With PBEsol, we obtain for spinel magnesium orthogermanate (at 5 GPa) an electron effective mass of 0.33 m_e.